First-principles data

Compound, Space group, Method, Volume per atom [Å³/atom]
Sc₅Te₄, "I4/m, #87", r2SCAN+rVV10, 26.7
Fe₄PtRh, "Cmmm, #65", r2SCAN, 13.0